DFT results

HSE06 predicts that a K interstitial defect (K_i) in luzonite-type Ga0.75Al0.25As (atomically ordered alloy) has a d_min(K–Ga), q = +1 of 2.73 Å.